With DFT (r2SCAN), we obtain for CaZnCdSO6 [R3] a mean electron mass of 0.33 electron masses.